crystal; symmetry; case; functional; remark; result; lab value
amorphous indium gallium zinc oxide with an atomic ratio of In:Ga:Zn = 10:1:1; -; "In atom (bonded to 5 O; 2.80 Å from the defect) at interstitial H (charge +1; as a hydroxyl; nearest metals In at 2.5 Å, In at 2.6 Å, In at 2.8 Å, In at 2.9 Å and In at 2.9 Å)"; r²SCAN; "such values missed their lab check, which had only other elements; a learned potential made the glass; the structure isn't a minimum in HSE06; includes a lasting rearrangement of the glass"; "quadrupole coupling C_Q of ¹¹⁵In 186 MHz; field-gradient asymmetry η 0.53"; -
wurtzite-type AlN; -; (0001) film with εxx = εyy = +1% in the film plane, all dipoles reversed together via the layered hexagonal structure; LDA; not checked against measurements; switching barrier 325.9 meV per formula unit; -
AbA–CbC bilayer heterostructure with WSe₂ beneath H-WSTe (atomic planes S, W, Te from the top down); -; atomic planes listed from the bottom, A/B/C for anions, layers strained to share one in-plane unit cell; LDA; not checked against measurements; "energy relative to AbA BaB stacking 54.29 meV per unit cell; interlayer spacing between the facing atomic planes 3.519 Å; electrostatic potential step (vacuum above minus below) -1233.7 mV; interlayer shear mode of rigid layers 5.5 cm-1; interlayer breathing mode of rigid layers 20.8 cm-1"; -
wurtzite-structure GaN containing 16.7 at.% calcium and 16.7 at.% germanium relative to total cations; -; 0 GPa, Ga₃₂Ca₈Ge₈N₄₈ quasirandom supercell, single configuration; r²SCAN; not checked against measurements; "lattice constant a 3.275 Å; lattice constant c 5.276 Å"; -
the reactant complex of the gas-phase reaction HfCpCl3 + HOSiH2OSiH2OH → Hf(OSiH2OSiH2OH)Cl3 + CpH; -; "singlet; second reactant: a molecular model of a pair of neighbouring silanols; surface modeled: silica"; ωB97X-D3(BJ); -; "Hf-C distance (bond that the reaction breaks) 2.48 Å; Hf-C Mayer bond order (bond that the reaction breaks) 1.92; H-O distance (bond that the reaction breaks) 0.97 Å; H-O Mayer bond order (bond that the reaction breaks) 0.87; Hf-O distance (bond that the reaction forms) 2.38 Å; Hf-O Mayer bond order (bond that the reaction forms) 0.35"; -
hydrogenated amorphous silicon, with 10% H (modelled as H12Si108); -; reaction Si-Si + NH3 → Si-NH2 + H-Si of one molecule with one Si-Si bond, at one 2.33 Å bond picked as typical, with the attacked Si bonded to 4 Si, and the leaving Si to 4 Si at angles of 98°, 99° and 102° to the bond; PBE0-D3(BJ) on r2SCAN+rVV10 geometries; "barely checked against measurements; a learned potential made the glass; other bonds change too; probably about 0.2 eV too low, to judge by coupled cluster on molecules"; activation barrier (from the molecule's lowest state beside the bond) 4.85 eV; -
Mg; I4/mmm; r2SCAN structure; HSE06 + Boltzmann transport with a constant mean free path; "the same calculation in r2SCAN missed its lab check; in the main functional it relaxed into a higher symmetry; the lattice has imaginary phonons at 295 K in one or more functionals"; "apparent carrier density from the size of the mean Hall coefficient at 295 K 18.4 ×10²² cm⁻³; Hall mobility at 295 K per nm of mean free path 0.432 cm²/(V s)"; -
rock-salt MgO; -; Mg monovacancy, charge +1, spin 3/2, about C2v symmetry, nucleus: O with 5 Mg at 2.05 to 2.09 Å, 3.03 Å from the atom with the most spin, mean of 2 alike; PBEsol on HSE06 geometries; HSE06, which gave the structure, may spread the hole too far; "isotropic ¹⁷O hyperfine coupling a -2.77 MHz; axial ¹⁷O hyperfine coupling b (A∥ = a + 2b) -6.00 MHz; quadrupole coupling eQVzz/h of ¹⁷O -1.44 MHz; net spin on the atom (in its Voronoi cell) 0.187 electrons"; -
InN; P6₃mc; 1/3[1̄21̄0](101̄0) slip, d = 2.05 Å between the planes either side of the cut, nh = 10×10²⁰ cm^-3; LDA on r2SCAN geometries; not checked against measurements; unstable stacking fault energy (relaxed only along the normal) 1468 mJ/m²; -
Pu2C3-type La₂C₃; -; relaxed using the r2SCAN functional; LAK + Boltzmann transport with a constant mean free path; the same calculation in r2SCAN missed its lab check; "apparent carrier density from the size of the mean Hall coefficient at 295 K 7.67 ×10²² cm⁻³; Hall mobility at 295 K per nm of mean free path 0.159 cm²/(V s)"; -
amorphous SiO₂ capped with amorphous HfO₂; -; "O atom (bonded to 3 Hf at 2.02 to 2.21 Å; 2.0 Å from the defect's centre; 3.5 Å into the amorphous HfO2 from the interface) at an O vacancy (charge 0; 2.7 Å into the amorphous HfO2 from the interface) in a stack"; PBEsol ΔSCF on HSE06 geometries; "atoms' shifts narrowly missed their lab check; one small model of the interface"; "core-level O 1s binding-energy shift (relative to the same atom without the defect) 0.15 eV; initial-state part of the O 1s shift (relative to the same atom without the defect) 0.32 eV; final-state (screening) part of the O 1s shift (relative to the same atom without the defect) -0.17 eV"; -
CuAu-I Ga₀.₅Al₀.₅As; -; Cd-for-Al substitution, chemically ordered alloy; r²SCAN; -; "distance from the Cd atom to its nearest neighbour, As (charge 0) 2.58 Å; displacement of the Cd atom from the lattice site (charge 0) 0.02 Å; distance from the Cd atom to its nearest neighbour, As (charge -1) 2.59 Å; displacement of the Cd atom from the lattice site (charge -1) 0.01 Å"; -
Ta; Im3̄m; freestanding 0.67-nm-thick (111)-oriented thin film, 7 monolayers, 300 K, transport along [12̄1]; PBEsol on rescaled r2SCAN geometries; "not checked against measurements; functionals differ widely on its moments"; "ballistic conductance per width 5.81 G₀/nm; ballistic conductance per cross-sectional area 0.679 ×10¹⁵ S/m²; ratio to the bulk's ballistic conductance per area 0.376; ratio to the bulk's conductivity (at the same constant relaxation time) 0.178"; -
In-Zn-O in the amorphous phase (In:Zn at. ratio 1:3); -; "Zn atom (neighbours O at 1.97, 1.97, 2.00 and 2.04 Å; nearest metal Zn at 2.87 Å; 3.69 Å from the defect) at an O vacancy (charge +2; the missing O was bonded to 3 In and 1 Zn; nearest metals In at 2.0 Å, In at 2.2 Å, In at 2.6 Å, Zn at 2.8 Å and Zn at 2.9 Å)"; HSE06 on r2SCAN geometries; "such values missed their lab check; a learned potential made the glass; includes a lasting rearrangement of the glass"; "quadrupole coupling C_Q of ⁶⁷Zn 22.6 MHz; field-gradient asymmetry η 0.86"; -
gaseous HfClBr3; -; name: tribromochlorohafnium; ωB97M-V//ωB97X-D3(BJ); not checked against measurements; "vertical ionization energy 10.92 eV; adiabatic ionization energy 10.50 eV; vertical electron affinity 0.88 eV; adiabatic electron affinity 1.33 eV; anion vertical detachment energy 2.29 eV"; -
PdSi; Pnma; palladium-on-silicon-site plus silicon monovacancy pair; PBEsol; "the same calculation in r2SCAN missed its lab check on diffusion in compounds; a lower path may exist"; "migration barrier (along a) 1.25 eV; activation energy of diffusion, formation plus migration (along a, stoichiometric crystal at 300 °C) 3.99 eV; migration barrier counted from the lowest metastable state on its path (along a) 1.17 eV; migration barrier (along c) 1.19 eV; activation energy of diffusion, formation plus migration (along c, stoichiometric crystal at 300 °C) 3.93 eV; migration barrier counted from the lowest metastable state on its path (along c) 1.11 eV"; -
amorphous SiO₂ layer between (001)-oriented TiN electrodes with an additional 1.7 oxygen atoms per square nanometre; -; "N atom (bonded to 1 Si at 1.74 Å and 4 Ti at 2.13 to 2.51 Å; 0.7 Å outside the electrode's outer plane) in a stack"; r2SCAN ΔSCF; "atoms' shifts narrowly missed their lab check; one small model of the interface"; "core-level N 1s binding energy (from the Fermi level, calibrated to one measured line) 396.87 eV; core-level N 1s binding-energy shift (relative to the mean line inside the electrode) -0.35 eV"; -
amorphous In-Ga-Zn oxide (In:Ga:Zn = 3:1:2); -; "O atom (bonded to 3 In and 1 Ga; to 1 In, 1 Ga and 1 Zn without the defect; 3.98 Å from the defect) at interstitial H (charge -1; as H on metal; nearest metals Zn at 1.7 Å, In at 1.9 Å, Ga at 2.4 Å, Zn at 3.2 Å and In at 3.3 Å)"; HSE06 on r2SCAN geometries; "such values missed their lab check; a learned potential made the glass; usually not the lowest form at this charge"; quadrupole coupling C_Q of ¹⁷O 2.31 MHz; -
Al₃Sc; Pm3̄m; Cu-for-Sc substitution; r2SCAN + defect scattering theory; not checked against measurements; residual resistivity in the dilute limit 17.7 μΩ cm per at.%; -
Ru; P6₃/mmc; (21̄1̄0) surface, vicinal, unreconstructed, terrace plane: (101̄0), terrace termination: short d12, edge termination: lowest PBEsol energy, min. CN: 7 (Ru); LDA on rescaled PBEsol geometries; not checked against measurements; work function 4.8 eV; Ru (hcp, P63/mmc): work function = 4.52 eV (photoelectric)
Pt(MeCp)(CH3)3 adsorbed on Si-terminated PtSi(011) (axes b < a < c); -; -; RPBE//rev-vdW-DF2; the same calculation in rev-vdW-DF2 missed its lab check; "adsorption energy (negative if bound) 0.07 eV; formation energy (against Pt(s), CH4(g) and H2(g)) 10.81 eV"; -
wurtzite GaN; P63mc; Sn on Ga's site next to a vacancy of Ga, charge -2; r²SCAN; such values missed their lab check, which had only other elements; "initial-state Ga 2p binding-energy shift from the perfect crystal (one atom 2.8 Å from the defect's centre) -0.95 eV; initial-state Ga 2p binding-energy shift from the perfect crystal (mean over 2 atoms 3.5 Å from the defect's centre) -1.10 eV; initial-state Ga 2p binding-energy shift from the perfect crystal (one atom 3.8 Å from the defect's centre) -1.00 eV; initial-state Ga 2p binding-energy shift from the perfect crystal (mean over 2 atoms 4.1 Å from the defect's centre) -1.12 eV; initial-state Ga 2p binding-energy shift from the perfect crystal (mean over 2 atoms 4.5 Å from the defect's centre) -1.13 eV"; -
clean TiN (100) facet; -; "reaction [C4H9S]* + Mo(cht)(CO)3 → [C4H9S]Mo(cht)(CO)2* + CO (Mo(cht)(CO)3 = tricarbonyl(cycloheptatriene)molybdenum) at a full inhibitor layer of butanethiol (bound by BuSH → C4H9S* + ½ H2; 5.6 per nm²), surface cell area 1.78 nm², p = 10 Pa"; transition-state theory on r2SCAN+rVV10; "not checked against measurements; from a constrained structure, not a true saddle; its electronic state is in doubt; the reference layer relaxed to a lower form; with estimated vibrations"; "Arrhenius activation energy of the reaction from the adsorbed state (250 °C) 5.13 eV; log10 of the prefactor of the reaction from the adsorbed state in s⁻¹ (250 °C) 10.8; log10 of the rate constant of the reaction from the adsorbed state in s⁻¹ (250 °C) -38.6"; -
pristine p(2×2)-reconstructed Si(100) with buckled dimers; -; O atom (bonded to S, and to Si of the surface) of intact adsorbed SOCl2, coverage 0.85 × 10¹⁴ cm⁻²; HSE06 ΔSCF on r2SCAN+rVV10 geometries; "not checked against measurements; at best metastable, as a reacted form is lower; a bond of the surface opens; less sure, as electrons probably drifted into a level that the hole pulls down"; core-level O 1s binding-energy shift (relative to O bonded to S in gaseous SOCl2) -1.80 eV; -